Simulation summary

Sn on Te's site in Mg3CdTe4 in P-43m (an ordered alloy) was studied in r2SCAN+rVV10, where its Bader charge of the Sn atom (defect charge +4) equals 0.72 e, its Bader charge of the Sn atom (defect charge +2) equals 0.29 e, its Bader charge of the Sn atom (defect charge 0) equals -1.02 e, its Bader charge of the Sn atom (defect charge -1) equals -1.45 e and its Bader charge of the Sn atom (defect charge -2) equals -1.82 e.